Simulation summary

ωB97M-V/C-PCM//B3LYP-D4 predicts that the aqueous Si(OSiH3)(OH)2-OH + H3PO4 + H3O⁺ reaction (Si–O cleavage, SiO2 cluster model) (1 M pre-complexed etchant, +3 explicit H2O, associative route) (remark: this method missed its lab check; the change with temperature is unreliable) has a log10 of the Eyring rate per bond in s⁻¹ (80 °C, 1 mol/L of preassociated etchant) of 0.3 and a log10 of the Eyring rate per bond in s⁻¹ (160 °C, 1 mol/L of preassociated etchant) of 0.7.
PBE0-D3(BJ)/SMD//B3LYP-D4 predicts that the aqueous cleavage of the Ge-Si bond of Ge(SiH3)(OH)F-SiH3 (a cluster model of SiGe) by HF2⁻ (3 further explicit waters, etchant at 1 mol/L, associative path) (remark: this method missed its lab check; the change with temperature is unreliable; ωB97M-V's barriers for Ge and SiGe are far above those from measured etch rates) has a log10 of the Eyring rate per bond in s⁻¹ (80 °C, 1 mol/L of etchant) of -9.7.
PBE0-D3(BJ)/SMD//B3LYP-D4 gives the aqueous cleavage of the In-As bond of In(OH)2(H2O)-AsH2 (a cluster model of InAs) by acid hydrolysis with H3O⁺ (3 further explicit waters, etchant at 1 mol/L, hydrolysis) (remark: this method missed its lab check; the change with temperature is unreliable; the metal has fewer neighbors than in many solids, so may react far more easily than its film; the metal may hold too few waters; ωB97M-V's barriers on metals are below measured ones) a log10 of the Eyring rate per bond in s⁻¹ (80 °C, 1 mol/L of etchant) of -0.3.
r²SCAN-D4/SMD//B3LYP-D4 gives the aqueous GaF2(H2O)-OGa(OH)2(H2O) + HF + H3O⁺ reaction (Ga–O cleavage, Ga2O3 cluster model) (explicit solvation by 3 extra waters, 1 molar etchant in preassociated form, bond from metal to entering group formed first) (remark: this method missed its lab check; the change with temperature is unreliable; the metal has fewer neighbors than in many solids, so may react far more easily than its film; the metal may hold too few waters; ωB97M-V's barriers on metals are below measured ones; forms with a further bridge, which can be much lower, were left out) a log10 of the Eyring rate per bond in s⁻¹ (80 °C, 1 mol/L of preassociated etchant) of 6.1.